According to WC, Au3Mg (Pm-3m) has an energy of formation of -0.42 eV per atom. According to DFT-r2SCAN, V2RhMoO8 (C2/m) has a largest spin moment on one atom of 1.550 μB.